Calculated properties

| Crystal | Symmetry | Case | experiment | Theory | Result |
|---|---|---|---|---|---|
| GaPtO2 | R-3m | - | - | r2SCAN+rVV10 | average volume per atom 11.1 Å³/atom |
| Pb3Th | Pm-3m | - | - | r²SCAN | E_form -0.32 eV per atom |
| LiGeBO4 | Pnma | temperature: 300 | - | Boltzmann equation in PET-MAD, on a structure that the potential relaxed and DFT didn't | phonon ⟨Γ/ω⟩ at 300 K (MLIP, BTE) 9.6 % |
| Ti2HfSe2S4 | Cm | - | - | HSE | calculated minimum vertical gap between the valence and conduction bands 0.83 eV |
| rutile tantalum dioxide | P42/mnm | - | - | r2SCAN+rVV10 | smallest principal value of ħω_p 3.01 eV; solar-weighted absorptance of a planar surface 53 %; −ε_1/ε_2 at 633 nm 1.09; reflectance (633 nm) 36 % |
| BaRaN2H2 | P4mm | - | - | r²SCAN | ρ 5.94 g/cm^3; energy above the convex hull of competing phases 4 meV atom⁻¹; E_coh per atom 3.62 eV per atom |
| Ra3B2Se6 | R-3c | - | - | r2SCAN+rVV10 | average volume per atom 31.5 Å³/atom |
| HgBaSbH | P4/nmm | - | - | GGA-PBEsol | resistivity ρ at 300 K 109.2 μΩ-cm |
| Na5KTe3 | I-4m2 | - | - | r2SCAN+rVV10 | net spin moment 0.00 μB per atom |
| Sn3ZnCa2 | P63/mmc | - | - | r²SCAN | ρ 5.03 g/cm^3; energy above the convex hull of competing phases 31 meV atom⁻¹; E_coh per atom 3.11 eV per atom; D(E_F) 0.10 per eV per atom |
| CdLiSb | P63mc | - | - | r2SCAN+rVV10 | ρ 5.55 g/cm^3; E_coh per atom 2.32 eV per atom |
| Fe8Zr3Mg | R3m | - | - | r2SCAN, from the Fermi surface | mean free-carrier plasma frequency ω_pl 2.55 eV |
| BaCu2SnTe4 | Ama2 | - | - | r2SCAN+rVV10 | net spin moment 0.00 μB per atom |
| YTc2 | P63/mmc | - | - | r²SCAN | ρ 8.60 g/cm^3; energy above the convex hull of competing phases -135 meV atom⁻¹; E_coh per atom 5.72 eV per atom; D(E_F) 1.14 per eV per atom |
| C40 tantalum disilicide | - | - | formation enthalpy = -28 kcal/mol (C40) | r2SCAN+rVV10 | E_form -0.49 eV per atom |
| NaGeH(OH) | R-3m | - | - | r²SCAN | ion-clamped dielectric constant (r²SCAN) 4.76 |
| ferroelectric LiNbO3 | R3c | - | band gap = 4.2 eV (trigonal, single crystal) | GW (G₀W₀@r2SCAN) | calculated energy band gap 5.37 eV |
| I-copper tungsten selenide | - | - | - | HSE06+D3 | calculated energy band gap 1.85 eV |
| Ba2ZnBr2Cl4 | I4/mmm | - | - | r2SCAN+rVV10 | E_form -2.26 eV per atom |
| V2ZrO6I2 | P-3m1 | - | - | r²SCAN | net spin moment 0.00 μB per atom |
| MoAlInO6 | P321 | - | - | r2SCAN+U | energy above the convex hull of competing phases 62 meV atom⁻¹ |
| Zn2TiO4 | P4122 | - | - | r²SCAN | energy above the convex hull of competing phases 12 meV atom⁻¹ |
| KNaNb2O6 | R3 | - | - | r2SCAN, static, by perturbation theory | static Kurtz–Perry effective NLO coefficient d_KP 15.69 pm/V; static SHG d_max (parallel polarizations) 20.23 pm/V |
| PdNa2O3 | C2/m | - | - | HSE | calculated minimum vertical gap between the valence and conduction bands 2.97 eV |
| SrLaIn2As3 | P21/m | - | - | r2SCAN+rVV10 | average volume per atom 28.6 Å³/atom |
| Li2ZnSiO4 | I-42m | - | - | r²SCAN | calculated minimum vertical gap between the valence and conduction bands 4.88 eV |
| NdPb2NaS4 | P4/mmm | - | - | r2SCAN+rVV10 | lowest optical phonon frequency 22 1/cm; lowest polar transverse optical phonon frequency ω_TO 22 1/cm; Reststrahlen band width (Re ε < 0) within 30–330 cm⁻¹ 100 1/cm |
| Pt2BaP4 | I4/mmm | element: Pt | - | r2SCAN, with a core hole | average Pt 4f7/2 binding energy (core-hole method) 72.23 eV; ΔE_B of Pt 4f7/2 (max − min over sites) 0.00 eV |
| KNaNiP | P21/m | - | - | r2SCAN+rVV10 | average volume per atom 27.3 Å³/atom |
| SnHfBa2O6 | Fm-3m | - | - | r²SCAN | electron DOS mass 0.39 m₀; lightest principal electron mass 0.39 m₀; maximum directional electron effective mass 0.39 m₀; vertical energy gap from the conduction band edge to the next band up 0.58 eV; density of states effective mass of holes m_dh 6.75 m₀; m_h* along the lightest direction 2.02 m₀ |
| ZrCaB4 | P6/mmm | - | - | r²SCAN | resistivity ρ at 300 K 16.7 μΩ-cm |
| lithium tetrabromogallate | I-4 | - | - | r2SCAN+rVV10 | net spin moment 0.00 μB per atom |